Simulation summary

InGaZnO4 (amorphous, low density, 5.53 g/cm³), O atom (bonded to 1 Ga and 2 Zn; 3.78 Å from the defect) at interstitial H (charge -1; as H on metal; nearest metals Zn at 1.7 Å, Zn at 1.9 Å, Zn at 2.1 Å, Ga at 2.7 Å and Zn at 2.7 Å) by r²SCAN (remark: such values missed their lab check; a learned potential made the glass; usually not the lowest form at this charge; the sign means little, as η is near 1) -> ¹⁷O quadrupolar coupling constant C_Q -4.20 MHz, electric field gradient asymmetry parameter 0.95